{"compound": "gaseous BMe2(dmp)", "system": "name: (3-dimethylaminopropyl)dimethylborane", "method": "CCSD(T)//ωB97X-D3(BJ)", "remark": "not checked against measurements", "vertical IP [eV]": 9.18, "adiabatic ionization energy (AIE) [eV]": 7.90}